Computed values

Within r²SCAN+U, Rb2MnU3O12 in R-3m is found to have a mean Rb Bader volume of 30.9 Å^3, a mean Mn Bader volume of 6.6 Å^3, a mean U Bader volume of 14.2 Å^3 and a mean O Bader volume of 16.2 Å^3.